Within PBE, an isolated sheet of CoCrS2Br2 (-0.5% biaxial strain in its plane) is found to have a magnetic moment of 0.5 μB per atom. intermetallic Fe5Ni (space group No. 166) (+1.6% biaxial strain in the (11-20) plane, other dimensions held) was studied in PBE, where its magnetic moment equals 2.3 μB per atom. cobalt titanium germanide (Co2Ti4Ge5) (space group No. 72) was studied in PBE, where its magnetic moment equals 0.0 μB per atom. AgCrS2 (space group R3m) (spins alternating (10-11) planes) was studied in HSEsol, where its magnetic moment equals 0.0 μB per atom. Within LDA, Cr2NiO3 (space group P-3m1) is found to have a magnetic moment of 0.0 μB per atom. Within PBE+D3(BJ), AlVAs2I2 (space group Cm) (-4.5% uniaxial strain along [010]) is found to have a magnetic moment of 0.1 μB per atom. Within WC, C14 Laves phase NbFe2 (space group No. 194) (+2% biaxial strain in the (0001) plane, other dimensions held) is found to have a magnetic moment of 0.8 μB per atom. Within PBE, lanthanum titanium aluminum oxide (LaTiAl2O6) (space group No. 155) (at 8 GPa) is found to have a magnetic moment of 0.1 μB per atom. Within PBE+U, calcium indium cobalt oxide (Ca2InCoO5) (space group No. 9) is found to have a magnetic moment of 0.0 μB per atom. Fe2AlO4 spinel (space group No. 227) was studied in r2SCAN, where its magnetic moment equals 1.3 μB per atom. Within PBEsol, bismuth iron sulfide (BiFeS3) (space group No. 160) is found to have a magnetic moment of 0.5 μB per atom. intermetallic Ru2Co2Cu3Al7 (space group No. 99) was studied in AM05, where its magnetic moment equals 0.0 μB per atom.